Calculated properties

Task: estimate the r2SCAN+rVV10 result for silicon-doped Hf0.25Zr0.75O2 in the polar Pca2_1 phase, Si on 6.25% of cation sites (zero external stress, random alloy modelled by one Zr23Hf7Si2O64 SQS) (remark: a more distorted form of the stress-free polar phase is lower).
Answer: cell volume normalized per cation site 33.54 Å³ and mean polar off-site displacement of the anion sublattice from fluorite 0.212 Å

Task: estimate the r2SCAN+rVV10 result for the polar Pca2₁ phase of Hf0.5Zr0.5O2 with 6.25 cat.% Ca and 12.5 cat.% Ta (zero stress, one Hf13Zr13Ta4Ca2O64 SQS supercell, best unconstrained minimum-energy path found for switching 32 f.u.).
Answer: volume per cation site (TS) 33.61 Å³ and calculated Eg (at the transition state) 4.20 eV

Task: estimate the r2SCAN+rVV10 result for zinc blende AlN with Fe on 8.33% of the cation sites (stress-free, one quasi-random Al44Fe4N48 cell).
Answer: cell volume normalized per cation site 20.99 Å³ and net spin moment per supercell from a spin-parallel start 20 Bohr magnetons

Q: What does r2SCAN+rVV10 give for Mg-Sn codoped zincblende GaN with 8.33% and 8.33% of the cations replaced, respectively (zero external stress, random alloy modelled by one Ga40Mg4Sn4N48 SQS)?
A: The cell volume normalized per cation site is 23.42 Å³.

Task: estimate the r2SCAN+rVV10 result for HfO2 in the tetragonal P42/nmc structure with Pr replacing 18.8% of the cations, charge-balanced by vacancies on 4.69% of the O sites (zero external stress, random alloy modelled by one Hf26Pr6O61 SQS) (remark: the tetragonal cell is distorted, and is tetragonal only on average; nearer to cubic than to tetragonal).
Answer: cell volume normalized per cation site 34.52 Å³

Task: estimate the r2SCAN+rVV10 result for antipolar o-HfO2 (Pbca) with 12.5% Tb cation substitution compensated by 3.12% vacancies on the O sublattice (zero external stress, random alloy modelled by one Hf28Tb4O62 SQS).
Answer: cell volume normalized per cation site 33.87 Å³

Task: estimate the r2SCAN+rVV10 result for Pca2₁ Hf0.5Zr0.5O2 with 3.12% Sr on cation sites, compensated by vacancies on 1.56% of O sites ((111) thin film, in-plane biaxial strain +1%, one Zr16Hf15SrO63 quasirandom supercell, homogeneous ferroelectric switching with the path passing through the tetragonal polymorph).
Answer: volume per cation site (TS) 33.92 Å³ and calculated Eg (at the transition state) 4.35 eV

Task: estimate the r2SCAN+rVV10 result for N-doped Pca2₁ ZrO2 with N substituting on 3.12% of the anion sublattice and compensating O vacancies on 1.56% of O sites ((111) film, 0% biaxial strain, Zr32O61N2 supercell, uniform switching with polar and spacer layers exchanging roles).
Answer: volume per cation site (TS) 34.07 Å³ and calculated Eg (at the transition state) 3.48 eV

Q: What does r2SCAN+rVV10 give for ZrO2:(Sc,Cl) in the polar Pca2₁ phase, 6.25% cation-site Sc and 3.12% anion-site Cl (zero external stress, random alloy modelled by one Zr30Sc2O62Cl2 SQS)?
A: The cell volume normalized per cation site is 34.39 Å³ and the mean polar off-site displacement of the anion sublattice from fluorite is 0.299 Å.

Q: What does r2SCAN+rVV10 give for AlN in the layered hexagonal phase constrained to stay flat, with As replacing 8.33% of the anions (variable-cell relaxation to zero stress, Al48N44As4 supercell)?
A: The cell volume normalized per cation site is 20.93 Å³ and the c/a ratio is 1.183.

Task: estimate the r2SCAN+rVV10 result for the polar Pca2₁ phase of HfO2 with 6.25 cat.% La and 6.25 cat.% Nb ((001) thin film, in-plane biaxial strain -2%, one Hf28La2Nb2O64 quasirandom supercell, homogeneous ferroelectric switching with the path passing through the tetragonal polymorph).
Answer: volume per cation site (TS) 32.91 Å³ and calculated Eg (at the transition state) 3.63 eV

Task: estimate the r2SCAN+rVV10 result for wurtzite AlN with Ca on 25% of the cation sites and Sn on 25% of the cation sites (stress-free, one quasi-random Al24Ca12Sn12N48 cell).
Answer: cell volume normalized per cation site 26.14 Å³, c/a ratio 1.577 and average internal structural parameter u 0.3866

Q: What does r2SCAN+rVV10 give for Y/P co-doped tetragonal HfO2 (P42/nmc) with 6.25% Y and 6.25% P on the cation sites (zero external stress, random alloy modelled by one Hf28Y2P2O64 SQS) (remark: the tetragonal cell is distorted, and is tetragonal only on average)?
A: The cell volume normalized per cation site is 33.33 Å³.

Task: estimate the r2SCAN+rVV10 result for cation-deficient rocksalt ZnO with 4.17% Zr and 4.17% compensating vacancies on the cation sublattice (zero external stress, random alloy modelled by one Zn44Zr2O48 SQS).
Answer: cell volume normalized per cation site 19.38 Å³

Task: estimate the r2SCAN+rVV10 result for zinc blende GaN with Ca on 8.33% of the cation sites and Sn on 8.33% of the cation sites (stress-free, one quasi-random Ga40Ca4Sn4N48 cell).
Answer: cell volume normalized per cation site 24.10 Å³

Task: estimate the r2SCAN+rVV10 result for Zn/Zr co-substituted wurtzite GaN with cation-site fractions of 16.7% Zn and 16.7% Zr ((0001) epitaxial film, biaxial strain of -2%, alloy modelled by one Ga32Zn8Zr8N48 SQS, spatially uniform P reversal passing through hexagonal BN-like layers).
Answer: volume per cation site (TS) 23.36 Å³, c/a ratio at the transition state 1.645 and calculated Eg (at the transition state) 1.84 eV

Task: estimate the r2SCAN+rVV10 result for polar orthorhombic (Pca21) ZrO2 with Mg on 3.12% of the cation sites, compensating vacancies on 1.56% of the O sites and uncompensated vacancies on 3.12% of the O sites (stress-free, one quasi-random Zr31MgO61 cell).
Answer: cell volume normalized per cation site 33.69 Å³ and mean polar off-site displacement of the anion sublattice from fluorite 0.270 Å

Task: estimate the r2SCAN+rVV10 result for the polar Pca2₁ phase of ZrO2 with 12.5 cat.% Sc and 6.25 cat.% Mo (zero stress, one Zr26Sc4Mo2O64 SQS supercell, best unconstrained minimum-energy path found for switching 32 f.u.).
Answer: volume per cation site (TS) 33.98 Å³ and calculated Eg (at the transition state) 2.39 eV

Task: estimate the r2SCAN+rVV10 result for the polar Pca2₁ phase of HfO2 with 6.25 cat.% Sc and 6.25 cat.% P (σ = 0, Hf28Sc2P2O64 SQS (one configuration), homogeneous P reversal through P4_2/nmc) (remark: the tetragonal structure is distorted).
Answer: volume per cation site (TS) 33.24 Å³ and calculated Eg (at the transition state) 4.51 eV

Task: estimate the r2SCAN+rVV10 result for polar orthorhombic (Pca21) Hf0.5Zr0.5O2 with Ga on 12.5% of the cation sites and compensating vacancies on 3.12% of the O sites (clamped to the polar phase's (111) plane at 0% biaxial strain, in its own lowest orientation, one quasi-random Hf14Zr14Ga4O62 cell).
Answer: cell volume normalized per cation site 33.36 Å³ and σin-plane, mean (+ tensile, − compressive) 0.3 GPa

Task: estimate the r2SCAN+rVV10 result for the polar Pca2₁ phase of HfO2 with 3.12 cat.% Ca and 3.12 cat.% Mo (σ = 0, Hf30CaMoO64 SQS (one configuration), homogeneous P reversal through P4_2/nmc).
Answer: volume per cation site (TS) 33.46 Å³ and calculated Eg (at the transition state) 2.43 eV

Task: estimate the r2SCAN+rVV10 result for antipolar o-HfO2 (Pbca) with 6.25% Ba cation substitution compensated by 3.12% vacancies on the O sublattice (epitaxial constraint: polar phase (111), biaxial strain 0%, orientation of lowest energy for this phase, 1 SQS, Hf30Ba2O62).
Answer: cell volume normalized per cation site 33.67 Å³ and σin-plane, mean (+ tensile, − compressive) 1.0 GPa

Task: estimate the r2SCAN+rVV10 result for the polar Pca2₁ phase of HfO2 with 3.12 cat.% Sr and 3.12 cat.% W (zero external stress, random alloy modelled by one Hf30SrWO64 SQS).
Answer: cell volume normalized per cation site 33.39 Å³ and mean polar off-site displacement of the anion sublattice from fluorite 0.283 Å

Task: estimate the r2SCAN+rVV10 result for zinc blende AlN with B on 16.7% of the cation sites and Gd on 16.7% of the cation sites (stress-free, one quasi-random Al32B8Gd8N48 cell).
Answer: cell volume normalized per cation site 21.76 Å³

Q: What does r2SCAN+rVV10 give for Sc/W co-doped tetragonal HfO2 (P42/nmc) with 12.5% Sc and 6.25% W on the cation sites (zero external stress, random alloy modelled by one Hf26Sc4W2O64 SQS) (remark: the tetragonal cell is distorted, and is tetragonal only on average)?
A: The cell volume normalized per cation site is 33.00 Å³.

Task: estimate the r2SCAN+rVV10 result for non-polar orthorhombic (Pbcn) HfO2 with La on 12.5% of the cation sites and compensating vacancies on 3.12% of the O sites, with the dopants filling adjacent cation planes in turn, normal to the polar phase's b axis (variable-cell relaxation to zero stress, Hf28La4O62 supercell).
Answer: cell volume normalized per cation site 36.52 Å³

Task: estimate the r2SCAN+rVV10 result for antipolar orthorhombic (Pbca) HfO2 with Al on 6.25% of the cation sites and V on 6.25% of the cation sites (stress-free, one quasi-random Hf28Al2V2O64 cell).
Answer: cell volume normalized per cation site 32.08 Å³

Q: What does r2SCAN+rVV10 give for polar orthorhombic (Pca21) HfO2 with Sr on 6.25% of the cation sites and compensating vacancies on 3.12% of the O sites, with the dopants filling adjacent cation planes in turn, normal to the polar phase's c axis (stress-free, Hf30Sr2O62 cell, uniform polarization reversal with oxygen crossing the cation planes, through Pbcm)?
A: The volume per cation site (TS) is 32.97 Å³ and the calculated Eg (at the transition state) is 3.83 eV.

Task: estimate the r2SCAN+rVV10 result for polar orthorhombic (Pca21) Hf0.5Zr0.5O2 with Sn on 6.25% of the cation sites ((111) film at 0% biaxial strain, one quasi-random Hf15Zr15Sn2O64 cell, lowest unconstrained path found for polarization reversal in 32 formula units).
Answer: volume per cation site (TS) 33.61 Å³ and calculated Eg (at the transition state) 4.54 eV

Task: estimate the r2SCAN+rVV10 result for cerium-doped HfO2 in the polar Pca2_1 phase, Ce on 12.5% of cation sites ((001) film, biaxial strain ε = +2%, one Hf28Ce4O64 quasirandom cell, lowest-lying unconstrained +P to −P path found, 32 f.u.).
Answer: volume per cation site (TS) 35.31 Å³ and calculated Eg (at the transition state) 2.25 eV

Q: What does r2SCAN+rVV10 give for Li/Si co-substituted wurtzite GaN with cation-site fractions of 2.08% Li and 4.17% Si (zero stress, one Ga45Si2LiN48 SQS supercell, best unconstrained minimum-energy path found for switching 48 f.u.)?
A: The volume per cation site (TS) is 22.86 Å³, the c/a ratio at the transition state is 1.639 and the calculated Eg (at the transition state) is 1.94 eV.

Q: What does r2SCAN+rVV10 give for P42/nmc Hf0.5Zr0.5O2 with Se replacing 6.25% of the anions (zero external stress, random alloy modelled by one Hf16Zr16O60Se4 SQS) (remark: the tetragonal cell is distorted, and is tetragonal only on average)?
A: The cell volume normalized per cation site is 35.83 Å³.